DFT results

DFT-HSE06 predicts that Sr3MgIn2 (space group P2/m) has a density of states within about 0.4 eV of the Fermi level of 0.576 states/eV per atom.
SevenNet-l3i5 (machine-learned potential) gives AlAs<sub>2</sub>Hf<sub>6</sub> (space group P-62m) a volume of 19.8 Å³ per atom.
DFT-HSE06 predicts that GeHfO<sub>6</sub>Zn<sub>2</sub> (space group R3) has a calculated band gap of 4.68 eV.
DFT-HSE06 predicts that Cd<sub>9</sub>Hg<sub>6</sub>Se<sub>14</sub>Te (space group Cm) has a lattice constant a of 14.50 Å, a lattice constant b of 13.13 Å and a lattice constant c of 10.71 Å.
SevenNet-l3i5 (machine-learned potential) predicts that PdTa<sub>5</sub> (space group Cmmm) has a volume of 17.9 Å³ per atom.
DFT-PBEsol gives F<sub>3</sub>InMn (space group P-1) (remark: not the ground state; doubtful: it relaxed to a cell whose proportions differ from the given one's by over 8%) a largest spin moment on one atom of 4.265 μB.
DFT-HSE06 predicts that ZnAl2O4 spinel (space group Fd-3m) has a calculated widest gap near the Fermi level of 5.978 eV and a calculated gap between filled and empty levels of 5.978 eV.
PBEsol+DMFT predicts that the (100) surface of FePt4Ni4 (space group I4/mmm) (7.8 Å film) has a largest lasting moment of a d shell in the paramagnet of 2.760 μB and a largest instantaneous moment of a d shell of 2.933 μB.
DFT-HSE06 gives a neutral Sn-on-Se antisite defect in a sheet of Pd<sub>5</sub>Se<sub>2</sub>Sn (32-atom cell) (remark: doubtful) a work function of 5.23 eV.
DFT-PBEsol predicts that a (001) slab of F<sub>8</sub>SiSr<sub>2</sub> (space group C2/m) (13.1 Å film) has an electron affinity of 0.65 eV.
DFT-HSE06 gives a substitutional Si impurity at the Al site (site 2 of 5) in Al<sub>7</sub>AuLa<sub>2</sub> (space group P4mm) (1 in 28) a density of states within about 0.4 eV of the Fermi level of 0.333 states/eV per atom.
DFT-HSE06 gives the (100) surface of LaAuN (space group P4/nmm) (9.1 Å film) a calculated band gap of 0.00 eV.
HISS+SOC gives a (010) slab of Cd<sub>3</sub>PbS<sub>4</sub> (space group Cm) (4.2 Å film) an ionization potential of 6.46 eV.
r²SCAN+D3(BJ)-ATM gives a (11-20) slab of Mg<sub>5</sub>P<sub>4</sub>Sr (space group P-3m1) (6.3 Å film) a surface energy of 1.11 J/m².
DFT-PBEsol gives a neutral Nb vacancy (site 1 of 4) in MoNb<sub>7</sub> (space group P4/mmm) (32-atom cell, Mo-rich) a defect formation energy of 2.96 eV.
Experiment gives bulk AgCl (Fm-3m) a band gap of 3.33 eV. DFT-HSE06 predicts that the (110) surface of AgCl (space group P42/mnm) (12.5 Å film) (remark: doubtful: the cells may differ in a second way, such as a distortion that only some of them made, so their differences needn't come from the stated change) has a calculated band gap of 2.81 eV.
mTASK predicts that a (010) slab of As<sub>4</sub>CaIn<sub>2</sub>Sr<sub>2</sub> (space group C2/m) (8.5 Å film) has a calculated smallest direct gap of 0.324 eV.
DFT-HSE06 predicts that the (100) surface of Na2ZnSiSe4 (space group I-4) (16.6 Å film) has a calculated smallest direct gap of 3.263 eV.
optB86b-vdW predicts that a (100)-oriented film of InPt<sub>4</sub> (about 9 Å thick ({310} on the underlying cubic axes), with Pd for the outermost Pt) has a density of states within about 0.2 eV of the Fermi level of 0.852 states/eV per atom.
DFT-PBEsol gives a substitutional Cd impurity at the In site in In<sub>2</sub>P<sub>2</sub>Ra (space group P6<sub>3</sub>/mmc) (1 in 12) (remark: doubtful) a substitution energy of 0.62 eV.
DFT-HSE06 gives ordered K<sub>0.5</sub>Rb<sub>0.5</sub>LiTe (space group P4mm) a shear modulus (Hill average) of 11.64 GPa, a Young's modulus (Hill average) of 29.10 GPa, an energy of mixing from RbLiTe and KLiTe in the P4/nmm structure of 3.225 meV/atom, a Poisson's ratio (Hill average) of 0.250, a longitudinal speed of sound in a polycrystal of 3.167 km/s and a transverse speed of sound in a polycrystal of 1.829 km/s.
MS0 predicts that a (110) slab of AlAuNb (space group I4mm) (8.4 Å film) has a density of states within about 0.2 eV of the Fermi level of 0.529 states/eV per atom.
PET-OMat-S (machine-learned potential) predicts that SrCuBi (space group P4/nmm) has an elastic constant C44 of 19.92 GPa and a Poisson's ratio (Hill average) of 0.267.
DFT-PBEsol gives a (001)-oriented film of GeHfNb<sub>2</sub> (about 8 Å thick (on the ordered crystal's own axes), with Zr for the outermost Nb) a calculated band gap of 0.00 eV.
HISS gives NiPbF6 (space group R-3) a calculated band gap of 3.96 eV.
HISS+SOC gives a (110) slab of ordered LaIn<sub>0.5</sub>Ga<sub>0.5</sub> (space group P4/mmm) (8.0 Å film) a calculated band gap of 0.00 eV.
DFT-PBEsol predicts that a (100) slab of orthorhombic CaGeO<sub>3</sub> perovskite (8.0 Å film) has a surface energy of 1.22 J/m².
DFT-PBEsol predicts that a substitutional Pb impurity at the Ta site in N<sub>5</sub>Ta<sub>4</sub> (space group I4/m) (1 in 16) has a density of states within about 0.4 eV of the Fermi level of 0.223 states/eV per atom.
DFT-HSE06 gives AgAuCuIn<sub>3</sub> (space group C2/m) a density of states within about 0.4 eV of the Fermi level of 0.288 states/eV per atom.
OFR2 predicts that ordered Hf<sub>0.5</sub>Ti<sub>0.5</sub>Si (space group C2) has a volume of 15.7 Å³ per atom.
DFT-HSE06 gives the (001) surface of CaLa2Zn (space group Immm) (18.4 Å film) a density of states within about 0.2 eV of the Fermi level of 1.002 states/eV per atom.
As measured, undoped SnO2 (P42/mnm) has a band gap of 3.62 eV (300 K). vdW-DF-C09 predicts that Si substituting for O in pyrite-type SnO2 (space group Pa-3) (12.5% Si) has a calculated widest gap near the Fermi level of 0.552 eV and a calculated gap between filled and empty levels of 0.000 eV.